A substitutional silver impurity at the gallium site (AgGa) in GaN (charge -2) was studied in HSE06, where its minimum principal value of the onsite force-constant tensor Φ$_{ii}$ of the silver atom equals 6.1 eV/Å², its intermediate principal value of the onsite force-constant tensor Φ$_{ii}$ of the silver atom equals 6.1 eV/Å² and its Ag self-force constant along the stiffest principal axis equals 7.6 eV/Å².
A substitutional silver impurity at the aluminum site (AgAl) in AlN (charge -2) was studied in PBEsol (remark: from a small supercell, whose images affect the defect strongly), where its minimum principal value of the onsite force-constant tensor Φ$_{ii}$ of the silver atom equals 6.4 eV/Å², its intermediate principal value of the onsite force-constant tensor Φ$_{ii}$ of the silver atom equals 6.4 eV/Å² and its Ag self-force constant along the stiffest principal axis equals 8.2 eV/Å².